- GaCr5Se8 in C2/m: r²SCAN effective mass of electrons 1.20 mₑ
- BaSb2Te4 in Fdd2: r²SCAN+rVV10 effective mass of electrons 0.74 mₑ
- K5NaO2Br2 in Amm2: r²SCAN+rVV10 effective mass of electrons 0.40 mₑ
- C15H17FN2O5 in P21: r²SCAN+rVV10 effective mass of electrons 10.00 mₑ